Calculated properties

Crystal  Symmetry  Case  Functional  Remark  Result  experiment
MoFr$_{2}$OCl$_{5}$  I4mm  -  BEEF-vdW  -  magnetization M 0.11 μB per atom  -
Zr4C3P  R-3m  (11-20) surface, 8.4 Å film  r²SCAN  -  surface energy 2.76 J m-2  -
Mn4FeNi15  P4/mmm  Co substituting for Ni (site 4 of 6), 3.33% Co  BEEF-vdW  -  D(E) averaged from about 0.4 eV below to about 0.4 eV above E$_{F}$ 0.969 states/eV per atom; spin polarization near E$_{F}$ -1.97 %; largest single-site spin moment (m$_{max}$) 3.233 μB  -
Pd$_{3}$Mo$_{2}$  I4/mmm  (1 1 0) surface plane, 5.8 Å film  r²SCAN  -  mean nearest-neighbor separation 2.645 angstrom; slab thickness d between the centres of the outermost atoms 4.002 angstrom; shortest nearest-neighbor distance 2.585 angstrom  -
Pd9Sn2Bi  P4/mmm  -  r²SCAN  -  D(E) averaged from about 0.4 eV below to about 0.4 eV above E$_{F}$ 0.341 states/eV per atom  -
θ-tantalum(III) nitride  P$\bar{6}$m2  point defect K$_{\mathrm{Ta}}$, 1 in 18  GGA-PBEsol  -  D(E) averaged from about 0.4 eV below to about 0.4 eV above E$_{F}$ 0.267 states/eV per atom  -
TiNbCN  P-6m2  neutral Nb vacancy (next to 4 C and 1 N), 36-atom cell  r²SCAN  -  average outward relaxation of the first-neighbor shell around the defect 0.049 angstrom; displacement d$_{max}$ of the most displaced host atom 0.098 angstrom  -
LiKRbAs  P2$_{1}$/m  -  GGA-PBEsol  -  unit-cell parameter a 6.340 angstrom; cell parameter along the b axis 6.004 angstrom; length of lattice vector c 6.751 angstrom; crystallographic density D$_{x}$ 2.743 g/cm^3; mean nearest-neighbor separation 2.957 angstrom; conventional-cell β 103.5 °  -
Sn$_{2}$Cu$_{4}$AgPd  Pm  neutral point defect V$_{\mathrm{Sn}}$ (site 2 of 2), 32-atom cell  SG4  -  D(E) averaged from about 0.4 eV below to about 0.4 eV above E$_{F}$ 0.332 states/eV per atom  -
TiHfGe  P$\bar{6}$2m  -  PET-OMat-S (machine-learned potential)  -  E$_{form}$ -0.67 eV per atom  -
Y2MnS4  Cmc21  neutral S vacancy (site 3 of 4), 28-atom cell  HSE  not the ground state; doubtful: the moment doesn't fit the electron count, so bands are partly filled on this k-mesh  computed largest energy gap near the Fermi level 1.071 eV; computed HOMO-LUMO gap 0.000 eV; net μ$_{spin}$ per cell 18.5 μB; largest single-site spin moment (m$_{max}$) 4.494 μB  -
AlTi$_{2}$C MAX phase  P6$_{3}$/mmc  point defect Ge$_{\mathrm{C}}$, 1 in 8  vdW-DF-cx  -  D(E) averaged from about 0.4 eV below to about 0.4 eV above E$_{F}$ 0.444 states/eV per atom  -
Ni$_{2}$W  P6/mmm  neutral point defect W$_{\mathrm{Ni}}$, 36-atom cell, Ni-rich  PET-OMat-S (machine-learned potential)  -  formation enthalpy 1.73 eV  -
LaSc2Ni  P4/mmm  (110) surface, 6.9 Å film  r²SCAN  -  computed electronic band gap 0.00 eV  -
LN-type zinc tin trioxide  -  -  PBE0  -  computed largest energy gap near the Fermi level 3.922 eV; computed HOMO-LUMO gap 3.922 eV  band gap = 3.4 eV
CrLaOSe$_{2}$  C2/m  point defect Pt$_{\mathrm{Cr}}$ (12-fold site), 1 in 6  GGA-PBEsol  -  substitution energy 2.18 eV  -
Ti$_{2}$ScLiO$_{6}$  R3  point defect Bi$_{\mathrm{Ti}}$ (6-fold site), 1 in 8  HSE  -  computed largest energy gap near the Fermi level 1.853 eV; computed HOMO-LUMO gap 0.928 eV; net μ$_{spin}$ per cell 1 μB; largest single-site spin moment (m$_{max}$) 0.167 μB  -
PtCo$_{4}$Mn$_{3}$  P$\bar{4}$m2  point defect Fe$_{\mathrm{Co}}$ (site 2 of 3), 1 in 16  r²SCAN  doubtful: the cells may be in different spin or electronic states, so their differences needn't come from the stated change  D(E) averaged from about 0.4 eV below to about 0.4 eV above E$_{F}$ 0.640 states/eV per atom; spin polarization near E$_{F}$ -34.47 %; net μ$_{spin}$ per cell 25.79 μB  -
Sr$_{6}$GeO$_{8}$  Fm$\bar{3}$m  point defect In$_{\mathrm{Sr}}$, 8.33% In  r²SCAN  doubtful  net μ$_{spin}$ per cell 0.111 μB; largest single-site spin moment (m$_{max}$) 0.028 μB  -
In$_{2}$Co  Fddd  (1 0 0) surface plane, 5.2 Å film  PBEsol+DMFT  -  computed electronic band gap 0.00 eV  -
Cu$_{6}$TiGeSe$_{8}$  I$\bar{4}$m2  -  SOGGA  -  D(E) averaged from about 0.4 eV below to about 0.4 eV above E$_{F}$ 0.534 states/eV per atom  -
BaSrMnO4  I4mm  -  TASK  -  largest single-site spin moment (m$_{max}$) 3.041 μB  -
bismuth orthotantalate (BiTaO$_{4}$)  P$\bar{1}$  point defect P$_{\mathrm{O}}$ (site 3 of 8), 1 in 16  GGA-PBEsol  -  net μ$_{spin}$ per cell 1 μB; largest single-site spin moment (m$_{max}$) 0.483 μB  -
AlIn$_{3}$Pd$_{4}$  P4/mmm  -  GGA-PBEsol  -  C$_{33}$ 168.9 GPa; C$_{44}$ 64.05 GPa; ν (Hill average) 0.366; longitudinal wave velocity of the polycrystalline aggregate 4.452 km s⁻¹; isotropic aggregate V$_{S}$ 2.044 km s⁻¹; Debye temperature from elastic wave velocities 270.1 K  -
PtNbSi  Pnma  (0 1 0) surface plane, 9.5 Å film  HSE  doubtful: it includes the strain energy of another functional's geometry  surface energy 2.55 J m-2  -
Zr2CrN3  Immm  (010) surface, 9.0 Å film  r²SCAN  -  mean nearest-neighbor separation 2.157 angstrom; slab thickness d between the centres of the outermost atoms 6.940 angstrom; shortest nearest-neighbor distance 2.100 angstrom  -
Cu$_{2}$Ir$_{3}$  R$\bar{3}$m  (10$\bar{1}$1) surface plane, 9.2 Å film  r2SCAN+SOC  -  D(E) averaged from about 0.2 eV below to about 0.2 eV above E$_{F}$ 0.992 states/eV per atom  -
AlHg$_{2}$KS$_{4}$  I222  -  GGA-PBEsol  without LO-TO splitting  ω$_{max}$(Γ) 429 cm-1  -
Sn$_{2}$NiCu$_{5}$  Pmm2  -  r²SCAN  -  E$_{form}$ 0.00 eV per atom  -
Zr$_{3}$ScN  Pm$\bar{3}$m  neutral point defect V$_{\mathrm{Sc}}$, 35-atom cell  r²SCAN  -  average outward relaxation of the first-neighbor shell around the defect 0.011 angstrom; displacement d$_{max}$ of the most displaced host atom 0.048 angstrom  -
In$_{4}$CdMgO$_{8}$  R3m  -  GGA-PBEsol  -  computed largest energy gap near the Fermi level 0.512 eV; computed HOMO-LUMO gap 0.512 eV  -
CaLi$_{2}$Br$_{4}$  C2/m  (1 1 0) surface plane, 8.1 Å film  r2SCAN+D3(BJ)  -  surface energy 0.34 J m-2  -